Crystal; Symmetry; Functional; Y4Ti3SnO14–Y4Hf3SnO14 mixing energy (R-3m endmembers as reference) [meV per atom]
Y4HfTi2SnO14; #12; TPSS; 1.091